Calculated properties

When H_i defect in amorphous In-Sn-Zn oxide, cation ratio In:Sn:Zn = 1:1:1 (average over sites) is calculated with DD-PBE0 + transition-state theory with r2SCAN prefactors (remark: a learned potential made the glass; not checked against measurements; leaves out hops that are too fast for the theory, which lowers the mean), the log10 of the lowest-barrier hop's rate per second (charge +1, the proton moves to another O, at 100 °C) is 4.2, the log10 of the lowest-barrier hop's rate per second (charge +1, the proton moves to another O, at 250 °C) is 6.7 and the log10 of the lowest-barrier hop's rate per second (charge +1, the proton moves to another O, at 400 °C) is 8.2.
When an Al atom (bonded to 3 Cl, and to Ge of the surface) of intact adsorbed AlCl3 on clean (100) surface of germanium with p(2×2) ordering of buckled dimers (surface coverage 0.78 nm⁻²) is calculated with PBEsol ΔSCF on r2SCAN+rVV10 geometries (remark: its lab check passed, but had no case like this; its calibration, in a metal, may not carry over), the core-level Al 2p3/2 binding energy (from the vacuum level of the adsorbate-free surface, calibrated to one measured line) is 78.87 eV.
When the gas-phase dissociative electron attachment e⁻ + ScCl2(NEt2) → ScCl2 + NEt2⁻ is calculated with CCSD(T)//ωB97X-D3(BJ) (remark: not checked against measurements), the thermochemical threshold energy at 0 K is 3.66 eV.
We ran RPBE on the oxygen-vacancy pair (O$_\text{i}$–Vac$_\text{V}$) in intermetallic Al$_{3}$V (I4/mmm, #139) (Strukturbericht D0_22) (remark: not checked against measurements) and found that its formation energy relative to that of O's most stable site (extreme Al-rich limit, where a native defect costs no energy) is 0.00 eV, its formation energy relative to that of O's most stable site (extreme V-rich limit, where a native defect costs no energy) is 0.45 eV and its formation energy relative to that of O's most stable site (chemical potentials midway between their two extremes) is 0.00 eV.
When silver at the [1-10] tilt Σ3 (112) symmetric coincidence-site-lattice grain boundary in BCC W (substitutional at the most compressed W site, one solute per 0.74 nm²) is calculated with r²SCAN (remark: this method missed its lab check), the segregation energy from a substitutional site in bulk W (negative if bound) is -0.01 eV.
We ran r2SCAN-D4/SMD//B3LYP-D4 on the breaking of the Si-N bond by H$_{2}$F$_{3}$⁻(aq) in SiN_x modeled as the cluster Si(NH$_{2}$)F$_{2}$-NHSiH$_{3}$ (3 added explicit waters, c(etchant) = 1 mol/L, associative path instead of the lowest path located) (remark: this method missed its lab check; rough, as a constrained structure stands in for a saddle; ωB97M-V's Si-N barriers are far below those from measured etch rates) and found that its Gibbs energy barrier at 25 °C (largest rise from the reactants or any minimum reached first) is 46.1 kJ/mol.
We ran LDA on a bilayer of BiTeI (Te-Bi-I from the bottom) on BiTeI (I-Bi-Te from the bottom) in AcB BcA stacking (site order: bottom to top, uppercase = anion) (remark: not checked against measurements) and found that its energy relative to AcB CaB stacking is 138.04 meV per unit cell and its interlayer spacing between the facing atomic planes is 3.865 Å.
When the boron-gallium pair (B$_\text{Ga}$–Ga$_\text{i}$) in gallium nitride (GaN) (charge 0, spin 1/2, about Cs symmetry, nucleus: N with 4 Ga at 1.94 to 1.95 Å, 3.74 Å from the atom with the most spin, mean of 2 alike) is calculated with DD-PBE0 on HSE06 geometries, the isotropic ¹⁴N hyperfine coupling a is 9.63 MHz, the axial ¹⁴N hyperfine coupling b (A∥ = a + 2b) is 1.36 MHz, the quadrupole coupling eQVzz/h of ¹⁴N is 0.46 MHz and the net spin on the atom (in its Voronoi cell) is 0.027 electrons.
We ran r²SCAN on an O atom (bonded to 3 In; 3.85 Å from the defect) at interstitial H (charge +1; as a hydroxyl; nearest metals In at 2.6 Å, In at 2.7 Å, In at 2.7 Å, In at 2.9 Å and In at 2.9 Å) in amorphous In2O3 (remark: such values missed their lab check; a learned potential made the glass) and found that its quadrupole coupling C_Q of ¹⁷O is 4.66 MHz and its field-gradient asymmetry η is 0.80.
When a lithium atom occupying a hafnium lattice site (Li$_\text{Hf}$) in hafnium carbide (HfC) (Fm-3m, #225) is calculated with RPBE on r2SCAN geometries (remark: not checked against measurements), the solution energy (against bulk Li and bulk Hf) is 5.83 eV.
We ran HSE on iron at an interstitial site (Fe$_\text{i}$) in m-ZrO$_{2}$ (at the energy minimum of the migration path) (remark: not checked against measurements) and found that its relaxation volume (charge 0) is 7.1 Å³.
We ran optB88-vdW//rev-vdW-DF2 on CH$_{3}$OH* dissociation to CH$_{3}$O* + H* on O/Mo(110) with 10.7 O atoms/nm² (lateral cell area: 1.12 nm²) (remark: the same calculation in rev-vdW-DF2 missed its lab check on clean surfaces' barriers; the layer rearranges into a lower form than its reference; the layer has a lower arrangement that the search missed) and found that its reverse activation barrier from the separately adsorbed products is 1.97 eV.
We ran GGA-PBEsol on the band of the N-H stretch of NH bonded to two Si (5 modes per cell) at the reacting site before the step N-H* + HfCl4 → N-HfCl3* + HCl on β-Si3N4(10-10) with 4.5 NH2 and 4.5 NH per nm² (1.3 nm² cell) (remark: not checked against measurements) and found that its infrared intensity (per cell, field normal to the surface) is 16 km/mol.
When a Ti atom (in C3H9O3Ti; bonded to 3 O, and to 2 O of the surface) of the adsorbed product of the step O-H* + Ti(OMe)4 → O-Ti(OMe)3* + MeOH on hydroxylated anatase TiO$_{2}$(001) at a terminal OH coverage of 4.7 nm⁻² (surface coverage 0.78 nm⁻²) is calculated with r2SCAN ΔSCF on r2SCAN+rVV10 geometries (remark: its lab check passed, but had no case like this; the real surface's full reconstruction is left out; the product may have lower forms; less sure for a transition metal in a compound), the core-level Ti 2p3/2 binding-energy shift (relative to the substrate's own line) is -0.43 eV, the initial-state part of the Ti 2p3/2 shift (relative to the substrate's own line) is -0.92 eV and the final-state (screening) part of the Ti 2p3/2 shift (relative to the substrate's own line) is 0.49 eV.
When the selenium-nickel pair (Se$_\text{Si}$–Ni$_\text{i}$) in Si (most stable geometry for each charge state) is calculated with HSE, the relaxation volume (charge 0) is 7.0 Å³, the slope of the formation energy with tensile biaxial strain in the (001) plane (charge 0, minimum over orientations) is -82 meV/%, the slope of the formation energy with tensile biaxial strain in the (001) plane (charge 0, maximum over orientations) is 3 meV/%, the slope of the formation energy with tensile strain under uniaxial stress along [110] (charge 0, minimum over orientations) is -45 meV/% and the slope of the formation energy with tensile strain under uniaxial stress along [110] (charge 0, maximum over orientations) is 5 meV/%.
When one impact of a neutral 35 eV Ar atom on bare TiN(100) (incident along the normal, aimed at a point 0.1 Å from the middle of the widest gap between the top atoms, on a line that passes 1.40 Å from N at the top and 1.58 Å from N at the top, slab at 0 K, at the moment of the greatest force on the projectile) is calculated with PBEsol on r2SCAN geometries (remark: not checked against measurements; one trajectory, not a mean), the potential energy (relative to the slab at rest and the projectile far away) is 15.52 eV.
When an O atom (bonded to 4 In at 2.07 to 2.40 Å) in amorphous InZnO_x (In/Zn = 5/1) (defect-free, melt-quenched sample 5) is calculated with LAK on r2SCAN geometries (remark: such values missed their lab check; a learned potential made the glass), the quadrupole coupling C_Q of ¹⁷O is 1.87 MHz.
We ran r2SCAN molecular dynamics on the recoil ejection of AlF from the surface of initially clean Al(111) with 14.5 F atoms added per nm² (kick along the outward normal to the group AlF as a whole, which has 1 Al-Al and 4 Al-F bonds to the surface and whose Al lies 1.46 Å below the highest atom, 0.83 nm² cell at 0 K, one trajectory after a recoil of 8.315 eV, the departing fragment being the kicked atoms with any ligands that hung on them, less any that have broken away) and found that its force pulling the departing fragment back (at 9 fs) is 5.29 eV/Å, its force pulling the departing fragment back (at 20.97 fs) is 5.16 eV/Å, its force pulling the departing fragment back (at 34.83 fs) is 2.20 eV/Å, its force pulling the departing fragment back (at 55.68 fs) is 1.09 eV/Å, its force pulling the departing fragment back (at 79.76 fs) is 0.58 eV/Å and its force pulling the departing fragment back (at 105.59 fs) is -0.07 eV/Å.
When CdTe (F-43m) with P on 6.25% of the Te sites (9.0×10²⁰ cm⁻³) (periodic array of neutral dopants, at the undoped r2SCAN+rVV10 lattice, no spin-orbit coupling) is calculated with TASK on r2SCAN geometries (remark: the same calculation in HSE06 missed its lab check), the calculated change in the band gap (undoped host with as many holes in jellium) is 0.033 eV, the rise of the absorption edge (undoped host with as many holes in jellium) is 0.393 eV, the optical effective mass (undoped host with as many holes in jellium) is 0.646 m_e and the unscreened plasma energy (undoped host with as many holes in jellium) is 1.39 eV.
We ran r2SCAN+rVV10 on the reaction As-Se + H2 → As-H + H-Se of one molecule with one As-Se bond in glassy As$_{2}$Se$_{3}$ (in the activated complex for reaction at As in 3-fold Se coordination, cleaving a typical 2.42 Å bond to Se that links 2 As at an angle of 91°) (remark: a learned potential made the glass; the attacked bond doesn't fully break) and found that its imaginary wavenumber with the rest of the glass held still is 1131 cm-1, its distance from the attacked As to the leaving Se is 2.57 Å, its distance from the attacked As to the molecule's attacking H is 1.78 Å, its distance from the molecule's attacking H to the transferred H is 1.24 Å and its distance from the leaving Se to the transferred H is 1.65 Å.
When the reaction Cd* + pyridine(g) → Cd(py)* (py = pyridine) at a top Cd atom (originally bonded to 7 F) on CdF2(111) (1.50 nm² cell) is calculated with rev-vdW-DF2//r2SCAN+rVV10 (remark: not checked against measurements), the reaction energy of the ligand's uptake is -0.95 eV.
When the vapor-phase conversion of WHCl$_{4}$ and BH$_{3}$ into WH$_{2}$Cl$_{3}$ and BH$_{2}$Cl by exchange of ligands is calculated with ωB97M-V//ωB97X-D3(BJ) (remark: not checked against measurements; a structure keeps a stray imaginary mode; strong spin-orbit coupling is left out), the reaction enthalpy at 298 K is -27.5 kJ/mol, the Gibbs energy of reaction at 100 °C and 1 bar is -37.6 kJ/mol, the Gibbs energy of reaction at 200 °C and 1 bar is -40.3 kJ/mol, the Gibbs energy of reaction at 300 °C and 1 bar is -42.9 kJ/mol and the Gibbs energy of reaction at 400 °C and 1 bar is -45.5 kJ/mol.
When the 15 O atoms (those within 4 Å of the defect) at an O vacancy holding one H (charge -1; as H on metal; the missing O was bonded to 1 Ga and 2 Zn; nearest metals Ga at 1.6 Å, Zn at 1.7 Å, Zn at 2.3 Å, Zn at 3.1 Å and Zn at 3.2 Å) in a-In–Ga–Zn–O with cation ratio In:Ga:Zn = 1:1:4 is calculated with r²SCAN (remark: not checked against measurements; a learned potential made the glass; metals trap two of the electrons, and in HSE06 such forms are almost never as stable as charge +1; without the cell's charged background, about 0.2 eV higher per unit of positive charge), the mean initial-state O 1s binding-energy shift (relative to the same atoms without the defect) is -0.03 eV.
When P-4m2 Si$_{3}$Ge with 7.5×10²⁰ O atoms/cm³ occupying 6.25% of the Ge positions (ordered alloy, periodic array of neutral dopants, at the undoped r2SCAN lattice, site symmetry mm2, no spin-orbit coupling) is calculated with LAK on r2SCAN geometries (remark: not checked against measurements; one dopant per cell can't show mixed charge states), the number of free carriers per dopant in the host's bands is 0.00.
When Fe on Nb's site in Nb (Im-3m) is calculated with GGA-PBEsol (remark: this method makes the host too soft in shear; a doubtful electronic state; this method missed its lab check), the change in formation energy at a hydrostatic volume change of -1.5% is -140 meV, the change in formation energy at a hydrostatic volume change of +1.5% is 135 meV, the change in formation energy at -1% strain under uniaxial stress along [100] is -31 meV and the change in formation energy at +1% strain under uniaxial stress along [100] is 26 meV.
We ran rev-vdW-DF2 on the reaction Al(CH3)2F* → Al(CH3)2* + F* on Pt(111) (remark: this method missed its lab check; a bond is so stretched that an adsorbate may be little more than its pieces; the barrier may be far too high, as the path may not begin at the reactant's lowest pose; a reactant or product has no intact minimum) and found that its activation barrier from the adsorbed reactant is 1.65 eV.
When the protolytic elimination of HCl from Zr(CH$_{3}$O)$_{2}$Cl$_{2}$ + CH$_{3}$OH to form Zr(CH$_{3}$O)$_{3}$Cl in the gas phase is calculated with PW6B95-D3(BJ)//ωB97X-D3(BJ) (remark: the same calculation in ωB97M-V missed its lab check on activation energies; the saddle lies below the separated products), the activation enthalpy at 298 K (from separated reactants, singlet path) is 12.2 kJ/mol.
We ran r2SCAN on r2SCAN+rVV10 geometries on a freestanding HfO$_{2}$ membrane with (100) faces and 8 cation layers, derived from the tetragonal P42/nmc polymorph (indexed with a = 3.6 Å, b = 3.6 Å, c = 5.2 Å, 1 × (O → NH) per 37 Å² on each surface) (remark: not checked against measurements; it may have no barrier to the lower form; only metastable) and found that its surface energy (mean of both faces, relative to the crystal and free NH3 and H2O at 0 K) is 2.12 J/m2 and its energy relative to the bulk monoclinic (P21/c) phase and free NH3 and H2O at 0 K is 755.2 meV per cation.
When vanadium (V, which isn't a vacancy) on Al's site in InAl7N8 (Cm) (an ordered alloy, on the 4b site with 4 N neighbours at a mean 1.90 Å) is calculated with HSE (remark: this method missed its lab check on levels), the emission width at 300 K (electron capture at charge +1) is 0.67 eV.
When a surface Ni atom (bonded to 4 Si, and to 2 C of the adsorbate; 0.3 Å above the adsorbate-free surface's top heavy atom) beside intact adsorbed pyrrole on bare NiSi(010), in the setting Pnma, whose b is the shortest axis (coverage 0.89 per nm²) is calculated with PBEsol ΔSCF on r2SCAN+rVV10 geometries (remark: its lab check passed, but had no case like this; the thin slab distorts; the surface is metastable, as it has a lower form), the core-level Ni 2p3/2 binding-energy shift (relative to the substrate's own line) is -0.46 eV.
When a vanadium atom occupying an aluminum lattice site in intermetallic AuAl$_{2}$ (Fm-3m, #225) is calculated with optB86b-vdW on r2SCAN geometries (remark: not checked against measurements), the solution energy (against bulk V and bulk Al) is 1.64 eV.
When a potassium atom occupying a germanium lattice site (K$_\text{Ge}$) in rutile GeO$_{2}$ is calculated with DD-RSH-CAM (remark: a charge may not be stable), the emission width at 300 K (hole capture at charge -2) is 0.76 eV.